Computed values

PBE run on Ni2LaGe2 (I4/mmm) finished: ρλ along the c-axis = 9.677 10⁻¹⁶ Ω m²